Computed values

compound, symmetry, system, theory, remark, volume [Å³/atom]
LaAlS₃, R3̄c, +1.5% [11̄00] uniaxial strain, PET-MAD-S 1.6 (machine-learned potential), -, 20.7
KLiTlP, R3m, -, DFT-PBEsol, -, 26.0
Mg2Hg3S4Se, Imm2, -, DFT-r2SCAN, -, 25.3
Mg4PdZn2, R-3m, -, DFT-HSE06, -, 18.8
CrFeIr₂, Pmmm, -, AM05, doubtful: it relaxed to a cell whose proportions differ from the given one's by over 8%, 12.6
Hf2Nb2WC5, R3m, at 3 GPa, DFT-PBEsol, -, 11.2
Sc₅AuAg₄, P4/mmm, -, DFT-HSE06, -, 20.1
Lu2ScAlO6, C2/m, -3% uniaxial strain along [010], DFT-r2SCAN, -, 10.9